Crystal  Symmetry  Case  Theory  Remark  Electron affinity χ [eV]  observed
BaScAuSe3  P21/m  (010) surface, 8.1 Å film  PBEsol  -  3.47  -
GaAlPAs  P3m1  (11-20) surface, 7.8 Å film  HSE06  -  3.68  -
BaTiV2O8(10-10) surface  P-3m1, no. 164  9.5 Å film  PBEsol  -  4.95  -
cubic Rb3Bi(110) surface  Fm-3m, no. 225  12.6 Å film  HISS+SOC  -  2.32  -
HfZrS2Te2  -  atomically thin sheet  r2SCAN  -  4.94  -
GaTaO4  Pbcn  (010) surface, 11.6 Å film  r2SCAN  -  3.62  -
Ba2Si (dibarium silicide)  Pnma, no. 62  (010) face, 7.9 Å film  PBEsol  -  2.22  -
NpI3 (neptunium(III) iodide)  P6_3/m, no. 176  (0001) face, 6.8 Å film  optPBE-vdW  not the ground state  4.79  -
Bi2Se3 (bismuth triselenide)  P2_1/m, no. 11  (100) face, 21.7 Å film  mBEEF  -  4.63  -
ZrTi2Sn2Se10  C2/m  sheet, 2 layers  LDA  -  5.66  -
Ca2LuSbO6  R-3  (11-20) surface, 11.4 Å film  PBEsol  -  3.44  -
Bi3InSe6  Cmc21  (110) surface, 8.9 Å film  SCAN+rVV10  -  4.43  -
PbO (lead monoxide)  Pnma, no. 62  atomically thin sheet, 2 layers  BEEF-vdW  -  2.66  -
Bi2InS4Cl(010) surface  C2/m, no. 12  3.9 Å film  LDA  -  4.28  -
Al5P4Sb  I-4  (100) surface, 4.4 Å film  SCAN+rVV10  -  4.98  -
TlCdSbBr6  P312  (11-20) surface, 14.3 Å film  rev-vdW-DF2  -  3.86  -
KZrSe2F  P21/m  (010) surface, 3.8 Å film  LDA  -  4.17  -
Cd4ZnSe2Te3(010) surface  Imm2, no. 44  8.8 Å film  optB88-vdW  -  4.14  -
LiScAuAl(110) surface  F-43m, no. 216  4.5 Å film  r2SCAN  -  3.44  -
Ba3SiO(001) surface  Pnma, no. 62  7.4 Å film  PBEsol  -  1.63  -
Rb2MgFeH6(11-20) surface  P-3m1, no. 164  9.0 Å film  HSE06  -  1.83  -
Rb2PdF3Br(110) surface  Amm2, no. 38  7.2 Å film  vdW-DF-C09  doubtful: the cells may differ in a second way, such as a distortion that only some of them made, so their differences needn't come from the stated change  3.37  -
Sn2GeSe6  C2/m, no. 12  atomically thin sheet, 1 layer  r2SCAN+D3(BJ)  -  5.46  -
Cu2O (dicopper oxide)  Pn-3m, no. 224  (311) face, 5.1 Å film  vdW-DF2  -  4.98  Cu2O (cuprite, Pn-3m): electron affinity 3.3 eV (approximate)
Ag2SiSe3  P21/c  (010) surface, 6.9 Å film  PBEsol  -  3.96  -
Ti3Te4  -  (110) slab, about 7 Å thick  TASK  -  4.13  -
Tl2ZnF4  I4/mmm  (001) surface, 6.9 Å film  HLE16  -  1.95  -
GaAl4As5  I-4m2  (100) surface, 4.0 Å film  r2SCAN  -  3.62  -
TlPbBr3  Cmcm  (110) surface, 12.4 Å film  HSE06  -  3.18  -
UPO4Cl  Cmcm  (001) surface, 7.0 Å film  MS-PBEl  -  4.30  -
GaAl3BAs5  R3m  (11-20) surface, 5.8 Å film  HSEsol  -  4.69  -
GeBi2S4  R-3m  sheet, 1 layer  r2SCAN+rVV10  -  5.10  -